Simulation summary

perovskite rubidium manganese fluoride in #221; DFT-HSE06; calculated least direct gap 5.57 eV
C24H36F3NO2 in #1; DFT-HSE06; calculated least direct gap 5.38 eV; calculated band gap with spin-orbit coupling 5.34 eV
Rb2SiAs2 in #72; DFT-HSE06; calculated least direct gap 2.18 eV; calculated band gap with spin-orbit coupling 1.71 eV
C20H17GeN in #2; DFT-HSE06; calculated least direct gap 4.98 eV; calculated band gap with spin-orbit coupling 4.93 eV
yttrium selenate in #167; DFT-r2SCAN; calculated least direct gap 5.12 eV
Cu2BeGeSe4 in #121; DFT-HSE06; calculated least direct gap 0.78 eV; calculated band gap with spin-orbit coupling 0.63 eV; calculated least direct gap with spin-orbit coupling 0.69 eV
Ba6Er2Ga4O15 in #13; DFT-HSE06 (remark: 4f levels left out); calculated least direct gap 5.24 eV
SrHgTc2O8 in #164; DFT-HSE06; calculated least direct gap 2.37 eV; calculated band gap with spin-orbit coupling 2.38 eV; calculated least direct gap with spin-orbit coupling 2.38 eV
BaGaAlTe4 in #125; DFT-HSE06; calculated least direct gap 1.67 eV; calculated band gap with spin-orbit coupling 1.41 eV; calculated least direct gap with spin-orbit coupling 1.41 eV
Rb2KF6 in #6; DFT-HSE06; calculated least direct gap 3.98 eV
HgIn4Se3 in Pmn21; DFT-HSE06; calculated least direct gap 0.26 eV; calculated band gap with spin-orbit coupling 0.16 eV; calculated least direct gap with spin-orbit coupling 0.24 eV
Cs2NaPrF6 in #225; DFT-r2SCAN (remark: 4f levels left out); calculated least direct gap 7.73 eV